First-principles data

compound; system; theory; remark; ΔE_rxn (electronic) [eV]; Gibbs free energy of reaction at 200 °C and 1 bar partial pressure of each gas [eV]; Gibbs free energy of reaction at 300 °C and 1 bar partial pressure of each gas [eV]; Gibbs free energy of reaction at 400 °C and 1 bar partial pressure of each gas [eV]
reaction 2 MoOF4(g) + 6 HI(g) → Mo(s) + MoO2F2(g) + 3 I2(g) + 6 HF(g); -; RPBE//rev-vdW-DF2; this method missed its lab check, putting depositions too far uphill; 2.03; 1.22; 0.96; 0.70
the reaction 1/3 Ru3(CO)12(g) → Ru(s) + 4 CO(g); -; optB88-vdW//rev-vdW-DF2; this method missed its lab check, putting depositions too far uphill; 3.18; 0.38; -0.15; -0.68
reaction Ti(CH3)Cl3(g) + 5 Al(CH3)2Cl(g) + 7/2 H2(g) → TiAl(s) + 4 Al(CH3)Cl2(g) + 7 CH4(g); -; rev-vdW-DF2; this method missed its lab check, putting depositions too far uphill; -4.75; -4.34; -4.36; -4.38
reaction Rh(MeCp)(chd)(g) + 1/4 CH3CH2OH(g) → Rh(s) + C6H6(g) + 1/4 CH2CO(g) + 3 C2H2(g) + 2 H2(g); chd: 1,3-cyclohexadiene; optB88-vdW//rev-vdW-DF2; this method missed its lab check, putting depositions too far uphill; 7.00; 2.68; 1.93; 1.17
overall reaction Ni(CO)₄(g) + 2 SiH₃N(CH₃)₂(g) = NiSi₂(s) + 2 HN(CH₃)₂(g) + 4 CO(g) + 2 H₂(g); -; optB88-vdW//rev-vdW-DF2; this method missed its lab check, putting depositions too far uphill; 2.24; -0.86; -1.48; -2.09
reaction Ir(cod)Cp(g) + 26 H2O(g) → Ir(s) + 13 CO2(g) + 69/2 H2(g); cod: 1,5-cyclooctadiene; r²SCAN+rVV10//rev-vdW-DF2; this method missed its lab check, putting depositions too far uphill; 14.17; -2.57; -4.79; -7.11
reaction Pt(PF3)4(g) + SiH3N(CH3)2(g) → PtSi(s) + HN(CH3)2(g) + 4 PF3(g) + H2(g); -; rev-vdW-DF2; this method missed its lab check, putting depositions too far uphill; 0.43; -2.60; -3.18; -3.75
reaction CoCp(CO)2(g) + 3 SiH2Cl2(g) → CoSi2(s) + SiCl2(g) + 5/2 C2H2(g) + 2 CO(g) + H2(g) + 4 HCl(g); -; RPBE//rev-vdW-DF2; this method missed its lab check, putting depositions too far uphill; 9.26; 4.41; 3.50; 2.58
the reaction WOF4(g) + 5 SiH3N(CH3)2(g) → WSi2(s) + 5 CH3NCH2(g) + 2 SiF2(g) + SiO(g) + 10 H2(g); -; rev-vdW-DF2; this method missed its lab check, putting depositions too far uphill; 7.27; -1.35; -2.87; -4.41
reaction NH3(g) → 3/2 H2(g) + 1/2 N2(g); -; RPBE//rev-vdW-DF2; not checked against measurements; 0.80; -0.05; -0.16; -0.28
reaction 15 CoSi2(s) + Co(EtCp)2(g) → 16 CoSi(s) + 14 SiC(s) + 9 H2(g); -; rev-vdW-DF2; this method missed its lab check, putting depositions too far uphill; -6.59; -11.88; -12.59; -13.29
reaction Co(Me-amd)2(g) + Al(N(CH3)2)3(g) → CoAl(s) + 3 CH3NCH2(g) + 2 CH3CN(g) + C2H4(g) + 2 HCN(g) + 9/2 H2(g); Me-amd: N,N'-dimethylacetamidinate; RPBE//rev-vdW-DF2; this method missed its lab check, putting depositions too far uphill; 5.94; -2.67; -4.15; -5.63